{"compound": "Ga-doped layered hexagonal Al0.67Sc0.33N (25% of cation sites, layers held flat)", "system": "no applied stress, one SQS realization with cell contents Al20Sc16Ga12N48", "method": "r2SCAN+rVV10", "mean Bader charge of Al [e]": 2.51, "mean Bader charge of Ga [e]": 1.68, "mean Bader charge of Sc [e]": 1.89, "mean Bader charge of N [e]": -2.09}
{"compound": "hexagonal Li2Pt", "space_group": "#191", "method": "r2SCAN+SOC", "remark": "not checked against measurements; the phonons aren't converged; the lattice has imaginary phonons at 295 K in one or more functionals", "product ρλ of resistivity and mean free path (constant mean free path, along a) [×10⁻¹⁶ Ω m²]": 30.1, "product ρλ of resistivity and mean free path (constant mean free path, along c) [×10⁻¹⁶ Ω m²]": 6.67, "product ρλ of resistivity and mean free path (constant mean free path, averaged over directions) [×10⁻¹⁶ Ω m²]": 13.9}
{"compound": "amorphous In-Ga oxide (In:Ga = 1:1)", "system": "O atom (bonded to 2 In and 1 Ga; 2.86 Å from the defect) at an O vacancy holding one H (charge -1; as H on metal; the missing O was bonded to 3 In; nearest metals In at 1.6 Å, In at 2.1 Å, Ga at 3.1 Å, In at 3.5 Å and In at 3.6 Å)", "method": "r2SCAN", "remark": "such values missed their lab check; a learned potential made the glass; it may ionize in a larger cell; metals trap two of the electrons, and in HSE06 such forms are almost never as stable as charge +1", "quadrupole coupling C_Q of ¹⁷O [MHz]": 5.04, "field-gradient asymmetry η": 0.57}
{"compound": "AlN", "space_group": "P63mc", "system": "ordered alloy with Sn on 1 of 8 Al sites, wurtzite structure, neutral Al7SnN8 cell of symmetry P3m1, in tension along [0001], other stresses relaxed", "method": "r2SCAN", "remark": "run without spin, though a magnetic state lies lower at the highest stress", "volume change (at 1% tensile strain) [%]": 0.5, "volume change (at 2.5% tensile strain) [%]": 1.4, "volume change (at 5% tensile strain) [%]": 3.0, "volume change (at 7.5% tensile strain) [%]": 4.8, "volume change (at 10% tensile strain) [%]": 6.8, "volume change (at 11.2% tensile strain) [%]": 7.8}
{"compound": "zinc-blende gallium arsenide", "space_group": "#216", "system": "N(As)-Va(As) complex, charge 0, spin 1/2, about C1 symmetry, nucleus: Ga with 4 As at 2.45 to 2.46 Å, 4.09 Å from the atom with the most spin", "method": "PBEsol on HSE06 geometries", "remark": "this charge is never the stable one; the isotropic part lacks core polarization", "isotropic ⁶⁹Ga hyperfine coupling a [MHz]": 87.3, "axial ⁶⁹Ga hyperfine coupling b (A∥ = a + 2b) [MHz]": 4.43}
{"compound": "O dangling bond (backed by one Si) with added H near the interface of SiO2 on the polar faces of 4H-SiC", "system": "3.3 Å into the amorphous SiO2 from interface 1, the Si face (0001) of 4H-SiC against SiO2", "method": "HISS", "remark": "one site in one model; a lower structure may be missing; the same calculation in HSE06 missed its lab check", "binding energy (positive if bound) relative to a free H atom (charge 0 before and after) [eV]": 5.58, "binding energy (positive if bound) relative to a free H atom (Fermi level at the VBM of 4H-SiC) [eV]": 5.58, "binding energy (positive if bound) relative to a free H atom (Fermi level at mid-gap of 4H-SiC) [eV]": 5.28, "binding energy (positive if bound) relative to a free H atom (Fermi level at the CBM of 4H-SiC) [eV]": 3.44}
{"compound": "diamond cubic silicon", "system": "Ta(Si) center, charge 0, spin 1/2, about D2d symmetry, nucleus: Si with 4 Si at 2.35 to 2.36 Å, 3.88 Å from the atom with the most spin, mean of 4 alike", "method": "HSE06", "remark": "the isotropic part lacks core polarization", "principal ²⁹Si hyperfine value (smallest in size) [MHz]": -0.97, "principal ²⁹Si hyperfine value (middle in size) [MHz]": -1.30, "principal ²⁹Si hyperfine value (largest in size) [MHz]": -1.30}
{"compound": "amorphous oxide with a metal composition of In:Ga:Zn = 3:1:2", "system": "O atom (bonded to 2 In and 2 Zn; 3.21 Å from the defect) at interstitial H (charge +1; as a hydroxyl; nearest metals Zn at 2.5 Å, In at 2.7 Å, Ga at 2.8 Å, Ga at 3.0 Å and In at 3.1 Å)", "method": "HSE06 on r2SCAN geometries", "remark": "such values missed their lab check; a learned potential made the glass; the structure isn't a minimum in HSE06", "quadrupole coupling C_Q of ¹⁷O [MHz]": 3.81}
{"compound": "organosilicate glass (SiCOH) with CH3/Si = 1 (Si22C22O33H66 model)", "system": "one H2 molecule", "method": "PBE0-D3(BJ) on r2SCAN+rVV10 geometries", "remark": "not checked against measurements; the glass is a bond-switching model", "barrier to permeation (highest point of the easiest path through the glass, relative to the free gas, median over 5 cells) [eV]": 0.11, "barrier to diffusion (highest point of the easiest path through the glass, relative to the lowest site, median over 5 cells) [eV]": 0.24}
{"compound": "Al(CH3CH(CH2)CH3)2(iPr-amd) adsorbed on Al/Co-terminated CoAl(110)", "system": "iPr-amd: N,N'-diisopropylacetamidinate", "method": "rev-vdW-DF2", "remark": "this method missed its lab check on binding energies", "harmonic free energy of adsorption at 10 Pa (200 °C) [eV]": 0.23, "harmonic free energy of adsorption at 10 Pa (300 °C) [eV]": 0.60, "harmonic free energy of adsorption at 10 Pa (400 °C) [eV]": 0.96}
{"compound": "C", "space_group": "Fd-3m", "system": "interstitial Ni, neutral, 1e20 defects/cm³", "method": "HSE06 (partly with r2SCAN force constants) + T-matrix and Boltzmann transport", "remark": "the same calculation in r2SCAN missed its lab check; from a small supercell, whose images affect the defect strongly; rough, as an atom is too loosely held to be harmonic", "lattice thermal conductivity at 300 K (with only the defect's force-constant change, as if it had no mass) [W/(m K)]": 482}
{"compound": "monoclinic gallium oxide", "system": "N(O) center, lowest-energy configuration for each charge state", "method": "r2SCAN", "remark": "the supercell may bias an open shell's anisotropy; not checked against measurements", "slope of the formation energy with tensile biaxial strain in the (001) plane (charge 0) [meV/%]": -65, "slope of the formation energy with tensile strain under uniaxial stress along [100] (charge 0) [meV/%]": -18}